Calculated properties

Within G0W0 from r2SCAN, monoclinic KC6O3NH4 (P21/c) is found to have a computed G0W0+SOC direct band gap of 4.20 eV and a computed energy of the minimum direct gap above Eg in G₀W₀ with SO coupling of 0.19 eV. rhombohedral BiAlO3 was studied in G0W0 from r2SCAN (with r2SCAN's spin-orbit coupling added), where its computed G0W0+SOC direct band gap equals 3.96 eV and its computed energy of the minimum direct gap above Eg in G₀W₀ with SO coupling equals 0.06 eV.